We ran DFT-PBEsol on neutral H at an interstitial site in Zr2Ta2WC5 (C2/m, no. 12) (simulation box of 30 atoms) and found that its near-Fermi-level density of states (DOS, window half-width ≈ 0.4 eV) is 0.319 states/eV per atom. We ran hybrid DFT (HSE06) on Zr replacing Bi in Y2BiO2 (I4/mmm, no. 139) (1 in every 5 substituted) and found that its near-Fermi-level density of states (DOS, window half-width ≈ 0.4 eV) is 0.061 states/eV per atom. When a neutral Ge vacancy defect (site 5 of 5) in ordered Sn0.25Ge0.75 (C2, no. 5) (simulation box of 36 atoms) is calculated with DFT (r2SCAN), the near-Fermi-level density of states (DOS, window half-width ≈ 0.4 eV) is 0.187 states/eV per atom. We ran rMS-RPBEl on D0c Pt3Al and found that its near-Fermi-level density of states (DOS, window half-width ≈ 0.4 eV) is 0.490 states/eV per atom. When Pt3Pd5 (R-3m, no. 166) is calculated with MS0, the near-Fermi-level density of states (DOS, window half-width ≈ 0.4 eV) is 1.558 states/eV per atom. When Li replacing Al in gamma′-Ni3Al (Pm-3m, no. 221) (1 in every 8 substituted) is calculated with optB88-vdW, the near-Fermi-level density of states (DOS, window half-width ≈ 0.4 eV) is 0.963 states/eV per atom, the M_tot per cell is 6.594 μ_B and the largest on-site spin moment is 0.312 μ_B. We ran MS0 on YHfCo4 (F-43m, no. 216) and found that its near-Fermi-level density of states (DOS, window half-width ≈ 0.4 eV) is 0.582 states/eV per atom, its degree of spin polarisation around EF is 8.44 % and its largest on-site spin moment is 1.055 μ_B. We ran r²SCAN+D3(BJ)-ATM on Sr2CaNbO6 (P21/c) and found that its near-Fermi-level density of states (DOS, window half-width ≈ 0.4 eV) is 0.970 states/eV per atom.